According to PBE0-D3(BJ)//ωB97X-D3(BJ), the gas-phase DI channel e⁻ + FeI₂ → 2e⁻ + FeI⁺ + I (remark: not checked against measurements; includes a large, rough spin-orbit shift) has a thermochemical threshold energy at 0 K of 10.99 eV. At the PBE0-D3(BJ)//ωB97X-D3(BJ) level, the EI fragmentation AlBr + e⁻ → Br⁺ + Al + 2e⁻ in the gas phase (remark: not checked against measurements) shows a thermochemical threshold energy at 0 K of 16.20 eV. According to ωB97M-V//ωB97X-D3(BJ), the gas-phase dissociative electron attachment e⁻ + HfCpCl2 → HfCl2 + Cp⁻ (remark: not checked against measurements) has a thermochemical threshold energy at 0 K of 2.76 eV. According to r2SCAN-D4//ωB97X-D3(BJ), the gas-phase dissociative electron attachment e⁻ + GeMeCl3 → GeMeCl2⁻ + Cl (remark: not checked against measurements) has a thermochemical threshold energy at 0 K of 1.19 eV. According to PBE0-D3(BJ)//ωB97X-D3(BJ), dissociative electron capture by gaseous CF₂ClCF₂Cl to form atomic chlorine and CF₂ClCF₂⁻ (a loose cluster of fragments) (parent molecule: 1,2-dichlorotetrafluoroethane) (remark: not checked against measurements) has a thermochemical threshold energy at 0 K of 1.18 eV. At the B2GP-PLYP-D3(BJ)//ωB97X-D3(BJ) level, the gas-phase dissociative ionization e⁻ + AlMe2(iPr) → AlMe2 + iPr⁺ + 2 e⁻ (remark: not checked against measurements) shows a thermochemical threshold energy at 0 K of 10.33 eV. According to r2SCAN-D4//ωB97X-D3(BJ), the gas-phase dissociative ionization e⁻ + HfCpF3 → HfF3 + Cp⁺ + 2 e⁻ (remark: not checked against measurements) has a thermochemical threshold energy at 0 K of 12.39 eV. According to r2SCAN-D4//ωB97X-D3(BJ), the reaction Pt(CO)₄(g) + e⁻ → Pt(CO)₃⁺(g) + CO(g) + 2e⁻ (remark: not checked against measurements) has a thermochemical threshold energy at 0 K of 9.53 eV. According to ωB97M-V//ωB97X-D3(BJ), the gas-phase dissociative electron attachment e⁻ + ScCl3(SMe2) → ScCl2(SMe2) + Cl⁻ (remark: not checked against measurements) has a thermochemical threshold energy at 0 K of 1.68 eV. According to ωB97M-V//ωB97X-D3(BJ), the gas-phase dissociative ionization e⁻ + SeH(OMe) → Se(OMe) + H⁺ + 2 e⁻ (remark: not checked against measurements) has a thermochemical threshold energy at 0 K of 16.37 eV. According to CCSD(T)//ωB97X-D3(BJ), the gas-phase dissociative electron attachment e⁻ + InHI2 → InHI⁻ + I (remark: not checked against measurements) has a thermochemical threshold energy at 0 K of 0.41 eV. At the r2SCAN-D4//ωB97X-D3(BJ) level, the gas-phase dissociative ionization e⁻ + MoCp(CO)2(NO) → MoCp(CO)(NO)⁺ + CO + 2 e⁻ (remark: not checked against measurements; the double hybrid and the other functionals disagree) shows a thermochemical threshold energy at 0 K of 9.47 eV. According to B2GP-PLYP-D3(BJ)//ωB97X-D3(BJ), the gas-phase dissociative ionization e⁻ + Mg(vinyl)2 → Mg(vinyl)⁺ + C2H3 + 2 e⁻ (remark: not checked against measurements) has a thermochemical threshold energy at 0 K of 9.73 eV. At the B2GP-PLYP-D3(BJ)//ωB97X-D3(BJ) level, NH₂⁻ formation from gaseous HfCl₂(NH₂) by electron-induced ion-pair dissociation, leaving HfCl₂⁺ (remark: not checked against measurements) shows a thermochemical threshold energy at 0 K of 11.39 eV. At the CCSD(T)//ωB97X-D3(BJ) level, the gas-phase dissociative ionization e⁻ + SiFClI → SiFCl⁺ + I + 2 e⁻ (remark: not checked against measurements) shows a thermochemical threshold energy at 0 K of 11.31 eV. At the r2SCAN-D4//ωB97X-D3(BJ) level, the gas-phase dissociative electron attachment e⁻ + WO2(OH)(OtBu) → WO(OH)(OtBu) + O⁻ (remark: not checked against measurements) shows a thermochemical threshold energy at 0 K of 5.85 eV.